Calculated properties

crystal; symmetry; functional; result
AlHfSc2N; No. 123; r2SCAN meta-GGA; mean ε2 over 800–2500 nm (interband only, no Drude term) 6.3
CoPt2S4; Imma; r2SCAN meta-GGA; "absorption cross section per particle volume (C_abs/V) for a small sphere immersed in water, 400 to 700 nm 17 μm²/μm³; absorption cross section per particle volume (C_abs/V) for a small sphere immersed in water, 700 to 1350 nm 3.3 μm²/μm³"
InZn3Au4Ca2; No. 115; r2SCAN meta-GGA; "⟨V_Bader⟩(Ca) 14.7 Å3; ⟨V_Bader⟩(Au) 27.4 Å3; ⟨V_Bader⟩(Zn) 16.0 Å3; ⟨V_Bader⟩(In) 21.1 Å3"
Sn2AuCuSe4; No. 42; r2SCAN+rVV10; "mean Bader effective charge Q_B of Cu 0.50 e; mean Bader effective charge Q_B of Au -0.06 e; mean Bader effective charge Q_B of Sn 1.02 e; mean Bader effective charge Q_B of Se -0.62 e"
WDyO4Br; No. 2; r2SCAN meta-GGA; "elastic stiffness constant C44 14.0 GPa; elastic stiffness constant C55 27.0 GPa; elastic stiffness constant C66 16.5 GPa; elastic stiffness constant C14 -3.9 GPa; elastic stiffness constant C15 6.1 GPa; elastic stiffness constant C16 6.3 GPa"
CoMnTa2; No. 225; r2SCAN + SOC; spin part of the magnetisation 0.35 T
HgIBr3; No. 12; r2SCAN+rVV10; "PDOS(E_F) of mercury 5d orbitals per eV per atom of Hg 0.00; PDOS(E_F) of iodine 5p orbitals per eV per atom of I 0.30; PDOS(E_F) of bromine 4p orbitals per eV per atom of Br 0.066"
Ga3IrZr2; No. 8; r2SCAN meta-GGA; "ω_p 3.08 eV; rms Fermi velocity ⟨v_F²⟩^(1/2) 3.43 ×10⁵ m/s; resistivity–mean free path product (ρλ) 19.5 ×10⁻¹⁶ Ω m²; lowest free-carrier plasma energy 2.71 eV; maximum plasma frequency 3.49 eV; resistivity × MFP along the best axis 15.6 ×10⁻¹⁶ Ω m²"